Computed values

Compound & Symmetry & System & Functional & Remark & Work function φ [eV] \\
\hline
ScAgZnAl & F-43m & (110) surface, 6.8 Å film & DFT-LDA & - & 4.33 \\
BaRh$_{2}$Sb(10$\bar{1}$0) surface & R$\bar{3}$m, rhombohedral & 6.5 Å thin film & GGA-PBEsol & - & 3.65 \\
Ta$_{2}$Mn$_{3}$Si(10$\bar{1}$0) surface & P6$_{3}$/mmc, hexagonal & 12.5 Å thin film & HISS & doubtful & 4.53 \\
Y$_{3}$Sb$_{2}$Se(11$\bar{2}$0) surface & P$\bar{3}$m1, trigonal & 6.4 Å thin film & N12 & - & 3.27 \\